Calculated properties

Compound  Symmetry  Method  Permittivity at 633 nm (ε1)  Permittivity at 633 nm (ε2)
ZrAu2Zn2  #63  DFT (r2SCAN)  0.74  20
Ba4Zn6F19  #197  DFT (r2SCAN)  1.4  0.15
La3IrAl3Ge2  #189  DFT (r2SCAN)  11  21
Pd4AuZn3  #123  DFT (r2SCAN)  -5.6  16
TiVFeRu  P4mm  DFT (r2SCAN)  10  29
TaIrAu  Imm2  DFT (r2SCAN)  17  17
LaY3Al2  #26  DFT (r2SCAN)  -3.2  18
RuRhAl2  #225  DFT (r2SCAN)  3.2  9.1
Cu7Ag  C2/m  DFT (r2SCAN)  -11  7.6
Ni5RuGa6  #65  DFT (r2SCAN)  -1.9  13
Sc3InO  Cmcm  DFT (r2SCAN)  3.7  13
PdPb2  I4/mcm  DFT (r2SCAN)  -14  22